Calculated properties

## Ag5Au4Al (space group P4/m)
r2SCAN results
volume: 17.1 Å³ per atom

## (C16H17ONSe)(C16H17O2N) (space group P1), (001) surface
r²SCAN+D4 results
surface energy: 0.16 J/m²

## Ag7CrO12 (space group F-43m), (110) surface, no spin
r2SCAN results
work function: 6.18 eV

## Ti2C (dititanium carbide) (space group I41/amd), (101) surface plane
r2SCAN results
work function: 2.77 eV

## marcasite-type FeP2 (space group Pnnm)
the study of doping limits (r²SCAN, against HSE06's band edges) results
p-type doping limit above the valence-band top: 0.01 eV
n-type doping limit below the conduction-band bottom: -0.88 eV

## TaTe2Cl6 (space group P-1), H(i) defect
a hydrogen-like model (on r²SCAN+rVV10's band mass) results
remark: a hydrogen-like estimate
defect's deepest level, from the nearer band edge: 0.11 eV
defect's donor level, below the conduction-band bottom: 0.11 eV

## LiAg24Ca7F48 (space group Cm)
HSE06 results
calculated least direct gap: 0.44 eV

## Co2Al2Ge (space group P-3m1), (11-20) surface, no spin
r2SCAN results
work function: 4.79 eV